DFT results

With r2SCAN+D4, we obtain for trigonal zinc gallium bismuth selenide ZnGaBiSe [#156] a V/N of 27 A^3/atom. Calculations on Sr5B2C4 [P4/m] with r2SCAN+rVV10 yield a formation energy from the elements of 0.0 eV/atom. Calculations on hexagonal ZnCo3Sb4O14 [#173] (transition: Néel) with HSE06 fit to orders yield a Curie–Weiss temperature ΘCW from a spin-model fit to HSE06 energies of magnetic orders of -36 K. With HSE06, we obtain for tetragonal LiMgZnCoMn2O8 [#78] a calculated Eg (direct) of 3.39 eV and a crystallographic density Dx of 4.82 g/cm^3. With r²SCAN, we obtain for a (1 -1 1)-oriented triclinic Rb4KBaMg8Ga8(NO)F48·2H2O surface [#1] (remark: perhaps lowered by a distortion) a surface energy per unit area of 0.5 J m⁻². Calculations on a (1 1 0)-oriented monoclinic BaBe(BF4)F3 surface [#4] with r²SCAN yield a surface energy per unit area of 0.3 J m⁻². Calculations on orthorhombic tantalum rhenium boride TaReB [#46] with r²SCAN yield a V/N of 12 A^3/atom. With r²SCAN, we obtain for triclinic Zn3GeO5 [#2] a formation energy from the elements of -1.7 eV/atom. Calculations on ZnFeAl2Te6 [P1] with r2SCAN+rVV10 yield a crystallographic density Dx of 5.49 g/cm^3, a signed distance to the hull of all other phases (positive above) of 57 meV atom⁻¹, a cohesion energy of 3.27 eV/atom and an electronic density of states at the Fermi level N(EF) of 0.03 per eV per atom. Calculations on tetragonal intermetallic TiMn2Rh [#99] with r²SCAN yield a crystallographic density Dx of 7.42 g/cm^3, a signed distance to the hull of all other phases (positive above) of 40 meV atom⁻¹, a cohesion energy of 4.56 eV/atom and an electronic density of states at the Fermi level N(EF) of 0.49 per eV per atom. Calculations on orthorhombic barium zinc tin selenide BaZnSnSe4 [#40] with r²SCAN yield a V/N of 31 A^3/atom. With r²SCAN, we obtain for orthorhombic Ba2GeO3 [#62] a calculated Eg (direct) of 3.02 eV. Calculations on CoMo4S8 [P3m1] with PBEsol yield a V/N of 17 A^3/atom. With r2SCAN+U, we obtain for LuCuO3 [Pnma] a crystallographic density Dx of 8.76 g/cm^3 and a signed distance to the hull of all other phases (positive above) of 72 meV atom⁻¹. Calculations on cubic silicon pyrophosphate [#205] with r²SCAN yield a formation energy from the elements of -2.5 eV/atom. With r²SCAN, we obtain for tetragonal intermetallic Ta2NbFe4Al [#123] a magnetic moment of 0.0 μB per atom.